Calculated properties

| crystal | space group | system | method | remark | result | lab value |
|---|---|---|---|---|---|---|
| Hf2Pb | I4/mmm | - | vdW-DF3-opt1 | - | average DOS within approximately ±0.2 eV of the Fermi level 0.488 states/eV per atom; average electron speed at the Fermi level 3.556 10⁵ m/s | - |
| Al2CF2 | P-3m1 | - | RPA@r²SCAN | - | E_f -1.89 eV per atom | - |
| NbPtZn | P-6m2 | - | hybrid DFT (HSE06) | - | theoretical energy gap 0.00 eV | - |
| intermetallic Pd3PtAg4 | C222 | - | EAM (force field) | - | polycrystalline shear wave velocity 1.855 km/s; θ_D from the mean sound velocity 249.6 K | - |
| Mg2Cd2Zn2Se3S3 | P1 | - | hybrid DFT (HSE06) | - | E_f -1.05 eV per atom | - |
| WNb2VC4 (tungsten niobium vanadium carbide) | Pmm2 | - | hybrid DFT (HSE06) | - | theoretical energy gap 0.00 eV | - |
| Pb2Si3Ge5 | R3m | fixed Sn2Si3Ge5 cell | DFT (r2SCAN) | - | mean nearest-neighbour (NN) spacing 2.428 Å; average Pb-site bond length (4 nearest neighbors) 2.620 Å | - |
| CO2 | C2 | -2% isotropic strain within the (001) plane | r²SCAN+D3(BJ) | - | mean electronic dielectric constant ε_∞ 2.702; directionally averaged long-wavelength refractive index 1.644 | unstrained CO2 (cubic): refractive index 1.4 (at 589 nm, solid CO2) |
| SnFe3Ge2 | P6/mmm | - | hybrid DFT (HSE06) | - | cell volume per atom 16.7 A^3/atom | - |
| TlSnSe3 | P-31m | - | DFT-LDA | - | cell volume per atom 27.0 A^3/atom | - |
| intermetallic TaNbMo2 | P4/mmm | - | rMS-RPBEl | - | cell volume per atom 16.6 A^3/atom | - |
| Pb3Sn3Se4S2 | P1 | - | DFT-LDA | - | cell volume per atom 26.9 A^3/atom | - |
| intermetallic HfTi2Pt4Bi4 | I-42m | - | DFT (PBEsol) | - | lowest optical-branch frequency at the BZ center (negative for an imaginary mode) 62.42 1/cm | - |
| InAl4P3Bi2 | R3m | - | PET-OMAD-S (machine-learned potential) | without LO-TO splitting | highest optical phonon frequency at Γ 408 1/cm | - |
| CaCu2P (calcium copper phosphide) | I-4m2 | - | DFT (r2SCAN) | - | E_f -0.50 eV per atom | - |
| BaSrAlGa3O8 | P3 | - | DFT (r2SCAN) | - | highest zone-center phonon frequency of the computed cell 885.7 1/cm | - |
| SrPdAg4 | P-6m2 | - | PET-OMAD-S (machine-learned potential) | - | lowest optical-branch frequency at the BZ center (negative for an imaginary mode) 54.69 1/cm | - |
| hexagonal Gd2O3 | P-3m1 | -2.4% biaxial strain in the (10-10) plane | DFT (PBEsol) | - | maximum site-projected spin moment 6.838 μ_B; strain energy 7.262 meV per atom; average of the two in-plane principal stresses (tension taken as positive) -3.532 GPa | - |
| SiC | I212121 | - | DFT (r2SCAN) | - | lattice parameter a 4.378 Å; lattice parameter b 4.475 Å; c-axis lattice parameter 8.969 Å; density 3.031 g/cc; mean nearest-neighbour (NN) spacing 1.802 Å; minimum distance from Si to its nearest neighbors 1.920 Å | SiC (moissanite, P63mc): density 3.22 g/cm³ (single crystal) |
| LiBiTe2 (lithium bismuth telluride) | R-3m | - | DFT (PBEsol) | - | cell volume per atom 28.4 A^3/atom | - |
| intermetallic Ca2PdAu | Amm2 | - | DFT (PBEsol) | - | cell volume per atom 23.6 A^3/atom | - |
| TiGaSi (titanium gallium silicide) | Cmcm | -1.2% isotropic strain within the (001) plane | DFT (PBEsol) | - | cell volume per atom 14.4 A^3/atom | - |
| Pt2B (platinum boride) | P63/mmc | - | hybrid DFT (HSE06) | doubtful: it includes the strain energy of another functional's geometry | energy difference ΔE with respect to the Pnnm phase 101.2 meV per atom | - |
| 1T-SnSe2 | - | -1.5% isotropic strain within the (0001) plane | HSE06+D3(BJ) | - | theoretical energy gap 1.24 eV | unstrained SnSe2 (P-3m1): band gap 1.02 eV |